Simulation summary

thermal ALD of Mo on Mo(110) from Mo(PhMe)2, then O2, then NH3, doses: 10 Pa for 2 s then 100 Pa for 10 s then 100 Pa for 10 s, with 5 s purges
functional: a mean-field microkinetic model on RPBE//rev-vdW-DF2 (worse than guessing on published processes)
remark: this model missed its lab check; depends on steps whose barriers are unknown; the model has no sink for the precursor's carbon, so any that stays limits growth; saturation is unsure, as dense layers rebuild the surface; no growth of Mo, with solid Mo4O11 favoured; that may be false, as this functional puts deposition too far uphill
net Mo GPC at 100 °C: 0.00 atoms/nm²
net Mo GPC at 200 °C: 0.00 atoms/nm²
net Mo GPC at 300 °C: 0.00 atoms/nm²

thermal ALD, film: MoSi2, starting surface: tetragonal MoSi2(112), Si-terminated, pulse sequence: MoOCl4, SiCl4, H2, doses: 10 Pa for 2 s then 100 Pa for 10 s then 100 Pa for 10 s, with 5 s purges
functional: a mean-field microkinetic model on optB88-vdW//rev-vdW-DF2 (worse than guessing on published processes)
remark: this model missed its lab check; some by-products' volatility is assumed; saturation is unsure, as dense layers rebuild the surface; no growth of MoSi2, with solid SiO2 favoured; that may be false, as this functional puts deposition too far uphill
net Mo GPC at 100 °C: 0.00 atoms/nm²
net Si GPC at 100 °C: 0.00 atoms/nm²
net Mo GPC at 200 °C: 0.00 atoms/nm²
net Si GPC at 200 °C: 0.00 atoms/nm²
net Mo GPC at 300 °C: 0.00 atoms/nm²
net Si GPC at 300 °C: 0.00 atoms/nm²